Relaxed structures from a DFT study of the Pt vacancy at the 1/2⟨110⟩ 60° dislocation in Pt (Fm-3m)

They can include metastable forms and reference structures, such as a clean host or a free molecule. Learned potentials proposed many of the starting structures, and made any amorphous part.

The defect in the dipole's cell (Pt629), relaxed in PBEsol with the first 432 atoms held:
629
Lattice="42.2779 0 -0.6929 1.1936 27.1104 0.6847 0 0 8.3149" pbc="T T T"
Pt 24.826 0.915 -0.37
Pt 29.762 0.766 -0.285
Pt 19.886 1.14 -0.294
Pt 26.504 3.087 -0.287
Pt 14.929 1.365 -0.198
Pt 28.166 5.28 -0.194
Pt 23.306 5.441 -0.23
Pt 25.012 7.633 -0.173
Pt 31.406 2.979 -0.138
Pt 41.211 3.319 -0.053
Pt 33.006 5.25 -0.098
Pt 37.839 5.403 -0.083
Pt 29.799 7.508 -0.136
Pt 26.667 9.852 -0.117
Pt 34.724 0.798 -0.013
Pt 39.685 1.034 0.012
Pt 36.293 3.096 -0.031
Pt 23.578 12.271 -0.046
Pt 25.168 14.496 0.01
Pt 20.491 14.74 0.061
Pt 22.11 16.962 0.119
Pt 6.497 8.136 0.16
Pt 23.827 19.183 0.162
Pt 19.104 19.406 0.208
Pt 25.807 21.382 0.175
Pt 20.867 21.591 0.25
Pt 29.29 25.69 0.233
Pt 3.283 10.302 0.276
Pt 22.611 23.738 0.27
Pt 24.325 25.874 0.278
Pt 1.832 7.935 0.397
Pt 19.376 26.111 0.375
Pt 3.902 3.552 0.641
Pt 0.425 5.613 0.55
Pt 2.385 1.282 0.67
Pt 5.384 5.79 0.67
Pt 7.409 1.505 0.841
Pt 27.291 0.828 1.023
Pt 22.359 1.022 1.047
Pt 17.409 1.259 1.143
Pt 24.053 3.176 1.091
Pt 12.444 1.446 1.191
Pt 28.954 3.017 1.151
Pt 19.124 3.394 1.151
Pt 9.064 3.68 1.159
Pt 30.59 5.237 1.244
Pt 25.738 5.352 1.16
Pt 20.866 5.542 1.173
Pt 15.929 5.752 1.247
Pt 27.405 7.556 1.227
Pt 22.625 7.728 1.214
Pt 32.248 0.738 1.261
Pt 33.849 3.011 1.324
Pt 14.135 3.605 1.255
Pt 35.419 5.313 1.308
Pt 40.266 5.507 1.277
Pt 10.762 5.854 1.346
Pt 17.899 7.949 1.26
Pt 13.284 8.148 1.343
Pt 24.306 9.941 1.27
Pt 19.616 10.17 1.302
Pt 25.925 12.167 1.324
Pt 37.2 0.908 1.405
Pt 42.171 1.156 1.377
Pt 38.747 3.204 1.353
Pt 8.763 8.133 1.436
Pt 14.958 10.408 1.369
Pt 21.236 12.392 1.36
Pt 16.558 12.638 1.411
Pt 22.828 14.614 1.423
Pt 2.049 26.11 1.411
Pt 7.009 26.345 1.436
Pt 10.299 10.499 1.458
Pt 11.866 12.784 1.473
Pt 18.149 14.861 1.467
Pt 13.451 15.044 1.499
Pt 8.742 15.061 1.545
Pt 24.44 16.837 1.476
Pt 19.773 17.083 1.526
Pt 15.062 17.283 1.539
Pt 10.327 17.362 1.539
Pt 7.154 19.589 1.536
Pt 3.893 21.74 1.505
Pt 8.726 21.892 1.52
Pt 5.439 24.047 1.453
Pt 5.625 10.413 1.583
Pt 7.17 12.741 1.56
Pt 5.595 17.263 1.58
Pt 21.477 19.298 1.577
Pt 16.719 19.502 1.596
Pt 11.931 19.631 1.558
Pt 23.322 21.483 1.603
Pt 13.566 21.857 1.617
Pt 25.098 23.625 1.606
Pt 10.327 24.161 1.561
Pt 26.805 25.769 1.621
Pt 4.186 8.041 1.68
Pt 18.426 21.693 1.653
Pt 20.14 23.853 1.695
Pt 15.229 24.049 1.711
Pt 21.849 25.993 1.715
Pt 11.971 26.372 1.709
Pt 16.908 26.219 1.792
Pt 2.878 5.714 1.933
Pt 1.406 3.435 2.005
Pt 4.893 1.414 2.082
Pt 6.46 3.672 2.175
Pt 24.826 0.915 2.402
Pt 29.762 0.766 2.487
Pt 19.886 1.14 2.478
Pt 9.943 1.492 2.474
Pt 26.504 3.087 2.484
Pt 21.594 3.28 2.498
Pt 23.306 5.441 2.541
Pt 14.929 1.365 2.573
Pt 31.406 2.979 2.634
Pt 16.637 3.508 2.587
Pt 28.166 5.28 2.577
Pt 18.411 5.65 2.59
Pt 8.079 5.824 2.644
Pt 29.799 7.508 2.636
Pt 25.012 7.633 2.599
Pt 20.252 7.835 2.617
Pt 36.293 3.096 2.741
Pt 41.211 3.319 2.719
Pt 11.615 3.668 2.662
Pt 33.006 5.25 2.674
Pt 37.839 5.403 2.688
Pt 13.394 5.828 2.683
Pt 15.576 8.061 2.684
Pt 26.667 9.852 2.654
Pt 21.955 10.049 2.667
Pt 17.285 10.295 2.717
Pt 23.578 12.271 2.726
Pt 34.724 0.798 2.759
Pt 39.685 1.034 2.783
Pt 11.017 8.177 2.773
Pt 12.629 10.482 2.798
Pt 18.898 12.518 2.77
Pt 14.214 12.732 2.826
Pt 25.168 14.496 2.782
Pt 20.491 14.74 2.833
Pt 2.986 23.939 2.84
Pt 4.534 26.236 2.789
Pt 6.497 8.136 2.932
Pt 7.97 10.47 2.898
Pt 9.519 12.784 2.899
Pt 15.803 14.967 2.87
Pt 11.096 15.078 2.904
Pt 22.11 16.962 2.891
Pt 17.423 17.193 2.923
Pt 7.96 17.331 2.938
Pt 12.695 17.344 2.923
Pt 23.827 19.183 2.934
Pt 4.767 19.512 2.939
Pt 9.541 19.634 2.925
Pt 25.807 21.382 2.947
Pt 6.312 21.83 2.886
Pt 11.142 21.902 2.95
Pt 7.883 24.131 2.87
Pt 9.486 26.403 2.935
Pt 3.283 10.302 3.048
Pt 4.817 12.664 3.001
Pt 6.387 15.004 2.968
Pt 19.104 19.406 2.98
Pt 14.325 19.58 2.967
Pt 20.867 21.591 3.021
Pt 15.994 21.783 3.035
Pt 22.611 23.738 3.042
Pt 12.779 24.121 3.044
Pt 29.29 25.69 3.004
Pt 24.325 25.874 3.05
Pt 17.681 23.958 3.103
Pt 19.376 26.111 3.147
Pt 1.832 7.935 3.169
Pt 14.443 26.308 3.173
Pt 0.425 5.613 3.322
Pt 2.385 1.282 3.441
Pt 3.902 3.552 3.412
Pt 5.385 5.79 3.442
Pt 7.409 1.505 3.613
Pt 27.291 0.828 3.794
Pt 22.359 1.022 3.818
Pt 17.409 1.259 3.915
Pt 28.954 3.017 3.923
Pt 24.053 3.176 3.863
Pt 19.124 3.394 3.923
Pt 9.064 3.68 3.931
Pt 25.738 5.352 3.931
Pt 20.866 5.543 3.944
Pt 32.248 0.738 4.032
Pt 12.444 1.446 3.963
Pt 14.135 3.605 4.027
Pt 30.59 5.237 4.016
Pt 40.266 5.507 4.048
Pt 15.929 5.752 4.018
Pt 27.405 7.556 3.998
Pt 22.625 7.728 3.986
Pt 17.9 7.949 4.032
Pt 24.306 9.941 4.042
Pt 42.171 1.156 4.149
Pt 33.849 3.011 4.096
Pt 38.747 3.204 4.125
Pt 35.419 5.313 4.079
Pt 10.763 5.854 4.118
Pt 13.284 8.148 4.114
Pt 19.616 10.17 4.074
Pt 14.958 10.408 4.14
Pt 25.925 12.167 4.095
Pt 21.236 12.392 4.132
Pt 37.2 0.908 4.177
Pt 8.763 8.133 4.208
Pt 10.299 10.499 4.23
Pt 16.558 12.638 4.183
Pt 11.866 12.784 4.245
Pt 22.828 14.614 4.195
Pt 18.149 14.861 4.239
Pt 24.44 16.837 4.247
Pt 5.439 24.047 4.225
Pt 2.049 26.11 4.182
Pt 7.009 26.345 4.208
Pt 7.17 12.741 4.331
Pt 13.451 15.044 4.271
Pt 8.742 15.061 4.316
Pt 19.773 17.083 4.298
Pt 15.062 17.283 4.311
Pt 10.327 17.362 4.311
Pt 21.477 19.298 4.349
Pt 7.153 19.589 4.308
Pt 11.931 19.631 4.33
Pt 3.893 21.74 4.277
Pt 8.726 21.892 4.292
Pt 10.327 24.161 4.332
Pt 5.625 10.413 4.355
Pt 5.595 17.263 4.352
Pt 16.719 19.502 4.367
Pt 23.322 21.483 4.375
Pt 18.426 21.693 4.425
Pt 13.566 21.857 4.389
Pt 25.097 23.625 4.377
Pt 26.805 25.769 4.392
Pt 4.186 8.041 4.452
Pt 20.14 23.853 4.467
Pt 15.229 24.049 4.482
Pt 21.849 25.992 4.487
Pt 11.971 26.372 4.48
Pt 16.908 26.219 4.564
Pt 2.878 5.714 4.705
Pt 1.406 3.435 4.777
Pt 4.894 1.414 4.854
Pt 6.46 3.672 4.947
Pt 24.826 0.915 5.174
Pt 19.886 1.14 5.25
Pt 9.943 1.492 5.246
Pt 29.762 0.766 5.259
Pt 14.929 1.365 5.345
Pt 26.504 3.087 5.256
Pt 21.594 3.28 5.27
Pt 28.166 5.28 5.349
Pt 23.306 5.441 5.313
Pt 31.406 2.979 5.406
Pt 16.638 3.508 5.359
Pt 11.615 3.668 5.433
Pt 33.006 5.25 5.445
Pt 18.412 5.65 5.362
Pt 8.079 5.824 5.416
Pt 29.799 7.508 5.408
Pt 25.012 7.633 5.37
Pt 20.252 7.835 5.389
Pt 26.667 9.852 5.426
Pt 21.955 10.049 5.439
Pt 34.724 0.798 5.53
Pt 36.293 3.096 5.513
Pt 41.211 3.319 5.491
Pt 37.839 5.403 5.46
Pt 13.394 5.828 5.455
Pt 15.576 8.061 5.456
Pt 11.017 8.177 5.545
Pt 17.285 10.295 5.489
Pt 23.578 12.271 5.498
Pt 18.898 12.518 5.542
Pt 39.685 1.034 5.555
Pt 12.629 10.482 5.569
Pt 14.214 12.732 5.597
Pt 25.168 14.495 5.554
Pt 20.491 14.74 5.604
Pt 15.803 14.967 5.641
Pt 2.986 23.939 5.612
Pt 7.883 24.131 5.642
Pt 4.534 26.236 5.56
Pt 6.497 8.136 5.703
Pt 7.97 10.47 5.67
Pt 9.519 12.784 5.67
Pt 6.387 15.004 5.739
Pt 11.096 15.078 5.675
Pt 22.11 16.962 5.663
Pt 17.423 17.193 5.695
Pt 7.96 17.331 5.71
Pt 12.695 17.344 5.695
Pt 23.827 19.183 5.705
Pt 4.767 19.512 5.711
Pt 9.541 19.634 5.697
Pt 14.325 19.58 5.739
Pt 25.806 21.382 5.718
Pt 6.312 21.83 5.658
Pt 11.142 21.902 5.722
Pt 9.486 26.403 5.706
Pt 3.283 10.302 5.819
Pt 4.817 12.664 5.772
Pt 19.104 19.406 5.751
Pt 20.867 21.591 5.793
Pt 15.994 21.783 5.807
Pt 22.61 23.738 5.813
Pt 12.779 24.121 5.815
Pt 29.29 25.69 5.776
Pt 24.325 25.874 5.822
Pt 1.832 7.935 5.94
Pt 17.68 23.958 5.875
Pt 19.376 26.111 5.919
Pt 14.443 26.308 5.944
Pt 0.425 5.613 6.093
Pt 2.385 1.282 6.213
Pt 3.902 3.552 6.184
Pt 5.385 5.79 6.213
Pt 7.409 1.505 6.384
Pt 27.291 0.828 6.566
Pt 22.359 1.022 6.59
Pt 24.053 3.176 6.634
Pt 17.409 1.259 6.687
Pt 12.444 1.446 6.735
Pt 28.954 3.017 6.695
Pt 19.124 3.394 6.695
Pt 9.064 3.68 6.702
Pt 25.738 5.352 6.703
Pt 20.866 5.543 6.716
Pt 32.248 0.738 6.804
Pt 14.135 3.605 6.798
Pt 30.59 5.237 6.788
Pt 40.266 5.507 6.82
Pt 15.929 5.752 6.79
Pt 27.405 7.556 6.77
Pt 22.625 7.728 6.758
Pt 17.9 7.949 6.803
Pt 24.306 9.941 6.814
Pt 19.616 10.17 6.846
Pt 37.2 0.908 6.948
Pt 42.171 1.156 6.921
Pt 33.849 3.011 6.867
Pt 38.747 3.204 6.897
Pt 35.419 5.313 6.851
Pt 10.762 5.854 6.889
Pt 13.284 8.148 6.886
Pt 14.958 10.408 6.912
Pt 25.925 12.167 6.867
Pt 21.236 12.392 6.904
Pt 8.763 8.133 6.98
Pt 10.299 10.499 7.002
Pt 16.558 12.638 6.954
Pt 11.866 12.784 7.017
Pt 22.828 14.614 6.966
Pt 18.149 14.861 7.011
Pt 13.451 15.044 7.042
Pt 24.44 16.837 7.019
Pt 3.893 21.74 7.048
Pt 5.439 24.047 6.996
Pt 2.049 26.11 6.954
Pt 7.009 26.345 6.979
Pt 5.625 10.413 7.126
Pt 7.17 12.741 7.103
Pt 8.742 15.061 7.088
Pt 19.773 17.083 7.07
Pt 5.595 17.263 7.123
Pt 15.062 17.283 7.083
Pt 10.327 17.362 7.083
Pt 21.477 19.298 7.12
Pt 16.719 19.502 7.139
Pt 7.153 19.589 7.08
Pt 11.931 19.631 7.101
Pt 23.322 21.483 7.147
Pt 8.726 21.892 7.063
Pt 25.097 23.625 7.149
Pt 10.327 24.161 7.104
Pt 4.186 8.041 7.224
Pt 18.426 21.693 7.196
Pt 13.566 21.857 7.16
Pt 20.14 23.853 7.239
Pt 26.805 25.769 7.164
Pt 15.229 24.049 7.254
Pt 21.849 25.992 7.259
Pt 16.908 26.219 7.336
Pt 11.971 26.372 7.252
Pt 1.406 3.435 7.549
Pt 2.878 5.714 7.477
Pt 4.893 1.414 7.625
Pt 6.46 3.672 7.718
Pt 9.943 1.492 8.018
Pt 21.594 3.28 8.042
Pt 16.637 3.508 8.131
Pt 18.411 5.65 8.134
Pt 11.615 3.668 8.205
Pt 8.079 5.824 8.187
Pt 13.393 5.828 8.227
Pt 20.252 7.835 8.16
Pt 15.576 8.061 8.227
Pt 21.955 10.049 8.211
Pt 11.017 8.177 8.317
Pt 17.285 10.295 8.261
Pt 12.629 10.482 8.341
Pt 18.898 12.518 8.314
Pt 4.533 26.236 8.332
Pt 7.97 10.47 8.442
Pt 14.214 12.732 8.369
Pt 9.519 12.784 8.442
Pt 15.803 14.967 8.413
Pt 11.096 15.078 8.447
Pt 6.312 21.83 8.429
Pt 2.986 23.939 8.384
Pt 7.883 24.131 8.414
Pt 4.817 12.664 8.544
Pt 6.387 15.004 8.511
Pt 17.423 17.193 8.467
Pt 7.96 17.331 8.482
Pt 12.695 17.344 8.467
Pt 4.767 19.512 8.483
Pt 9.541 19.634 8.468
Pt 14.325 19.58 8.511
Pt 11.142 21.902 8.493
Pt 9.485 26.403 8.478
Pt 15.994 21.783 8.578
Pt 17.68 23.958 8.647
Pt 12.779 24.121 8.587
Pt 14.443 26.308 8.716
Pt 40.857 10.08 -0.265
Pt 42.393 12.446 -0.337
Pt 39.246 14.603 -0.263
Pt 39.347 7.732 -0.17
Pt 36.136 9.907 -0.162
Pt 37.692 12.269 -0.213
Pt 34.58 7.56 -0.116
Pt 31.405 9.777 -0.118
Pt 28.28 12.096 -0.078
Pt 32.99 12.082 -0.125
Pt 29.875 14.357 -0.054
Pt 34.592 14.467 -0.143
Pt 31.453 16.639 -0.044
Pt 32.99 18.988 -0.032
Pt 26.771 16.727 0.052
Pt 28.453 18.987 0.074
Pt 30.984 21.277 0.068
Pt 27.602 23.529 0.165
Pt 32.673 23.46 0.263
Pt 34.328 25.631 0.588
Pt 36.341 21.314 0.782
Pt 37.817 23.578 0.788
Pt 42.797 23.822 0.781
Pt 39.341 25.858 0.753
Pt 41.3 21.523 0.872
Pt 39.879 19.194 1.024
Pt 40.042 12.341 1.115
Pt 41.598 14.706 1.058
Pt 38.361 16.846 1.093
Pt 41.732 7.831 1.162
Pt 38.496 9.985 1.177
Pt 35.346 12.179 1.215
Pt 36.892 14.553 1.154
Pt 35.263 18.931 1.215
Pt 32.192 7.507 1.269
Pt 36.963 7.641 1.251
Pt 29.035 9.794 1.27
Pt 33.774 9.82 1.253
Pt 30.636 12.063 1.288
Pt 32.227 14.362 1.285
Pt 33.8 16.666 1.257
Pt 27.517 14.404 1.366
Pt 29.104 16.654 1.39
Pt 30.725 18.954 1.41
Pt 26.156 19.072 1.508
Pt 28.346 21.307 1.506
Pt 33.633 21.301 1.533
Pt 30.123 23.468 1.528
Pt 4.029 14.919 1.629
Pt 2.376 19.416 1.587
Pt 0.935 10.186 1.742
Pt 2.465 12.558 1.677
Pt 0.858 17.068 1.675
Pt 31.793 25.647 1.723
Pt 35.27 23.449 2.034
Pt 36.836 25.724 2.114
Pt 41.836 25.985 2.123
Pt 40.32 23.704 2.188
Pt 42.266 19.311 2.334
Pt 38.849 21.424 2.266
Pt 42.394 12.445 2.435
Pt 40.772 16.957 2.441
Pt 40.856 10.08 2.506
Pt 39.234 14.611 2.501
Pt 36.102 16.728 2.532
Pt 37.538 19.094 2.501
Pt 39.347 7.731 2.601
Pt 36.136 9.895 2.607
Pt 32.993 12.087 2.644
Pt 37.694 12.242 2.561
Pt 34.565 14.416 2.621
Pt 34.58 7.559 2.655
Pt 31.406 9.779 2.652
Pt 28.28 12.094 2.694
Pt 29.867 14.353 2.717
Pt 31.433 16.636 2.733
Pt 32.992 18.978 2.73
Pt 26.774 16.727 2.826
Pt 28.454 18.987 2.846
Pt 30.974 21.28 2.84
Pt 1.461 21.635 2.915
Pt 27.603 23.529 2.936
Pt 3.225 17.174 3.007
Pt 32.675 23.455 3.036
Pt 1.674 14.815 3.071
Pt 34.326 25.632 3.359
Pt 39.344 25.859 3.524
Pt 36.347 21.334 3.557
Pt 41.302 21.526 3.644
Pt 37.824 23.584 3.559
Pt 42.797 23.822 3.553
Pt 41.594 14.702 3.826
Pt 39.889 19.201 3.796
Pt 41.732 7.831 3.933
Pt 40.043 12.343 3.884
Pt 38.41 16.85 3.911
Pt 32.192 7.509 4.04
Pt 36.962 7.634 4.024
Pt 29.036 9.794 4.042
Pt 33.773 9.818 4.024
Pt 38.497 9.977 3.951
Pt 35.345 12.154 3.993
Pt 36.896 14.513 3.961
Pt 35.248 18.968 4.012
Pt 30.636 12.061 4.06
Pt 27.515 14.403 4.139
Pt 32.215 14.358 4.063
Pt 33.782 16.658 4.055
Pt 29.105 16.654 4.167
Pt 30.73 18.959 4.182
Pt 26.156 19.072 4.279
Pt 28.347 21.307 4.278
Pt 33.649 21.294 4.308
Pt 30.124 23.468 4.301
Pt 2.465 12.558 4.449
Pt 4.029 14.919 4.4
Pt 0.859 17.069 4.446
Pt 2.378 19.418 4.359
Pt 0.934 10.186 4.514
Pt 31.793 25.645 4.494
Pt 35.272 23.455 4.807
Pt 36.836 25.725 4.886
Pt 41.837 25.985 4.895
Pt 38.851 21.421 5.039
Pt 40.321 23.704 4.961
Pt 42.268 19.31 5.108
Pt 42.394 12.445 5.206
Pt 40.782 16.956 5.208
Pt 40.856 10.079 5.278
Pt 37.694 12.241 5.327
Pt 39.238 14.606 5.286
Pt 37.538 19.089 5.289
Pt 34.579 7.559 5.428
Pt 39.347 7.731 5.372
Pt 31.406 9.779 5.426
Pt 36.135 9.894 5.382
Pt 32.992 12.087 5.419
Pt 34.565 14.418 5.408
Pt 36.094 16.733 5.444
Pt 28.28 12.095 5.466
Pt 29.87 14.354 5.492
Pt 31.441 16.636 5.501
Pt 32.99 18.976 5.516
Pt 26.773 16.727 5.594
Pt 28.454 18.987 5.617
Pt 30.982 21.28 5.611
Pt 1.462 21.634 5.688
Pt 27.602 23.529 5.708
Pt 1.673 14.815 5.843
Pt 3.223 17.174 5.775
Pt 32.677 23.454 5.808
Pt 34.328 25.631 6.132
Pt 36.351 21.32 6.334
Pt 37.822 23.582 6.329
Pt 42.798 23.822 6.324
Pt 39.343 25.859 6.295
Pt 41.301 21.522 6.415
Pt 41.598 14.706 6.598
Pt 39.883 19.191 6.572
Pt 41.732 7.831 6.705
Pt 38.496 9.985 6.725
Pt 40.043 12.34 6.654
Pt 38.389 16.844 6.711
Pt 32.192 7.507 6.811
Pt 36.963 7.64 6.796
Pt 29.035 9.794 6.813
Pt 33.774 9.82 6.796
Pt 30.637 12.063 6.832
Pt 35.345 12.175 6.769
Pt 32.232 14.365 6.84
Pt 36.891 14.55 6.763
Pt 35.256 18.942 6.802
Pt 27.518 14.404 6.91
Pt 29.106 16.655 6.939
Pt 33.822 16.671 6.869
Pt 30.726 18.955 6.952
Pt 28.349 21.307 7.049
Pt 26.156 19.072 7.05
Pt 2.377 19.416 7.132
Pt 33.656 21.297 7.078
Pt 30.124 23.468 7.073
Pt 2.465 12.557 7.22
Pt 4.029 14.92 7.171
Pt 0.86 17.068 7.223
Pt 0.935 10.186 7.285
Pt 31.793 25.646 7.265
Pt 35.276 23.451 7.579
Pt 40.319 23.702 7.733
Pt 36.838 25.724 7.658
Pt 41.833 25.982 7.667
Pt 38.853 21.423 7.808
Pt 42.261 19.306 7.88
Pt 40.76 16.952 7.987
Pt 37.525 19.055 8.056
Pt 3.226 17.173 8.549
Pt 1.461 21.634 8.459
Pt 1.675 14.814 8.615
